First-principles data

Hf₃S₄Se₂ [#8] by GGA-PBEsol => computed min. direct gap 0.844 eV
CoNiSi₄ [#12] by GGA-PBEsol => ΔHf -0.56 eV atom⁻¹
AgPt [#123] by GGA-PBE => density ρ 15.19 g cm⁻³, nearest-neighbor distance averaged over all atoms 2.787 angstrom, average bond length from Ag to its 12 closest atoms 2.864 angstrom, average bond length from Pt to its 12 closest atoms 2.864 angstrom
HfTiSe2Te2 [P3m1], neutral Ti-on-Hf antisite, 24-atom cell by DFT-LDA (remark: doubtful) => near-Fermi-level density of states (DOS, window half-width ≈ 0.4 eV) 0.339 states/eV per atom
ordered AlP₀.₅As₀.₅ [#160], neutral vacant aluminum site (VAl) (next to 1 As and 3 P), +1.2% biaxial strain in the (0001) plane (cubic {111}), 52-atom supercell, referenced to the pure elements by GGA-PBEsol => ΔEf 4.73 eV
CuSn₄ [#68], (010) slab, 12.1 Å thick by PET-OMAD-S (machine-learned potential) => E_surf 0.35 J/m2
Ag₂BaS₂ [#164], (101̄1) slab, 13.5 Å thick by HSE06@PBE => ionization potential 5.61 eV
Hg2SSe [P3m1] by PET-OMat-S (machine-learned potential) => shear modulus (VRH average) 14.71 GPa, Young's modulus E in the Hill approximation 39.77 GPa, elastic stiffness constant C11 64.26 GPa, elastic stiffness constant C12 37.24 GPa, elastic stiffness constant C13 30.48 GPa, elastic stiffness constant C33 77.15 GPa
Mo₂Se₈TaW [#25], neutral vacant molybdenum site (VMo) (site 2 of 2), 24 atoms per supercell by rSCAN => near-Fermi-level density of states (DOS, window half-width ≈ 0.4 eV) 0.577 states/eV per atom
1T-SSeTi, ultrathin sheet, 2 monolayers by DFT-LDA => near-Fermi-level density of states (DOS, window half-width ≈ 0.2 eV) 0.260 states/eV per atom
Mo₃Ti [#223] by GGA-PBEsol => a-axis lattice constant 4.984 angstrom
AgCo [#187], (112̄0) slab, 6.8 Å thick by DFT-LDA => electron work function 4.63 eV